Computed values

Within DFT (PBEsol), V4Pd3Pt (Fmm2) is found to have a ΔEf of -0.30 eV atom⁻¹.